DFT results

Calculations on MgPt2Si2 (space group C2/m) with r2SCAN yield a reflectivity for light of wavelength 450 nm of 43 %, a reflectivity for light of wavelength 550 nm of 47 %, a reflectivity for light of wavelength 633 nm of 48 % and a reflectivity for light of wavelength 650 nm of 49 %.

With r2SCAN, we obtain for B₄Rh₅Sc₂ (space group #69) a reflectivity for light of wavelength 450 nm of 44 %, a reflectivity for light of wavelength 550 nm of 54 %, a reflectivity for light of wavelength 633 nm of 57 % and a reflectivity for light of wavelength 650 nm of 57 %.

With r2SCAN, we obtain for Co2GaGe (space group P4/mmm) a reflectivity for light of wavelength 450 nm of 49 %, a reflectivity for light of wavelength 550 nm of 48 %, a reflectivity for light of wavelength 633 nm of 44 % and a reflectivity for light of wavelength 650 nm of 44 %.

With r2SCAN, we obtain for AuNbPtZn (space group #99) a reflectivity for light of wavelength 450 nm of 45 %, a reflectivity for light of wavelength 550 nm of 54 %, a reflectivity for light of wavelength 633 nm of 60 % and a reflectivity for light of wavelength 650 nm of 61 %.

Calculations on Ca₆InPd₅ (space group #71) with r2SCAN yield a reflectivity for light of wavelength 450 nm of 51 %, a reflectivity for light of wavelength 550 nm of 67 %, a reflectivity for light of wavelength 633 nm of 72 % and a reflectivity for light of wavelength 650 nm of 73 %.

Calculations on Pd₃Si₄Y₂Zn (space group #115) with r2SCAN yield a reflectivity for light of wavelength 450 nm of 45 %, a reflectivity for light of wavelength 550 nm of 44 %, a reflectivity for light of wavelength 633 nm of 45 % and a reflectivity for light of wavelength 650 nm of 46 %.

With r2SCAN, we obtain for IrTaTiV (space group #216) a reflectivity for light of wavelength 450 nm of 59 %, a reflectivity for light of wavelength 550 nm of 61 %, a reflectivity for light of wavelength 633 nm of 60 % and a reflectivity for light of wavelength 650 nm of 60 %.

With r2SCAN, we obtain for Ca₃IrN₃ (space group #176) a reflectivity for light of wavelength 450 nm of 19 %, a reflectivity for light of wavelength 550 nm of 21 %, a reflectivity for light of wavelength 633 nm of 19 % and a reflectivity for light of wavelength 650 nm of 20 %.

With r2SCAN, we obtain for RhSc₄Zn₃ (space group #123) a reflectivity for light of wavelength 450 nm of 42 %, a reflectivity for light of wavelength 550 nm of 45 %, a reflectivity for light of wavelength 633 nm of 50 % and a reflectivity for light of wavelength 650 nm of 52 %.

With r2SCAN, we obtain for Pt₃W (space group #139) a reflectivity for light of wavelength 450 nm of 62 %, a reflectivity for light of wavelength 550 nm of 57 %, a reflectivity for light of wavelength 633 nm of 55 % and a reflectivity for light of wavelength 650 nm of 55 %.

Calculations on Ir₂LaSi₄ (space group #62) with r2SCAN yield a reflectivity for light of wavelength 450 nm of 48 %, a reflectivity for light of wavelength 550 nm of 45 %, a reflectivity for light of wavelength 633 nm of 44 % and a reflectivity for light of wavelength 650 nm of 44 %.

Calculations on BaCuAg (space group P-6m2) with r2SCAN yield a reflectivity for light of wavelength 450 nm of 46 %, a reflectivity for light of wavelength 550 nm of 54 %, a reflectivity for light of wavelength 633 nm of 57 % and a reflectivity for light of wavelength 650 nm of 58 %.

Calculations on NaCl-type ruthenium monohydride with r2SCAN yield a reflectivity for light of wavelength 450 nm of 70 %, a reflectivity for light of wavelength 550 nm of 73 %, a reflectivity for light of wavelength 633 nm of 72 % and a reflectivity for light of wavelength 650 nm of 72 %.

With r2SCAN, we obtain for Ga₁₆Ir₃La₄ (space group #123) a reflectivity for light of wavelength 450 nm of 52 %, a reflectivity for light of wavelength 550 nm of 57 %, a reflectivity for light of wavelength 633 nm of 58 % and a reflectivity for light of wavelength 650 nm of 59 %.

Calculations on Ge₂IrNi (space group #31) with r2SCAN yield a reflectivity for light of wavelength 450 nm of 48 %, a reflectivity for light of wavelength 550 nm of 51 %, a reflectivity for light of wavelength 633 nm of 53 % and a reflectivity for light of wavelength 650 nm of 53 %.

Calculations on Ti4GeC2S (space group P-6m2) with r2SCAN yield a reflectivity for light of wavelength 450 nm of 42 %, a reflectivity for light of wavelength 550 nm of 51 %, a reflectivity for light of wavelength 633 nm of 53 % and a reflectivity for light of wavelength 650 nm of 53 %.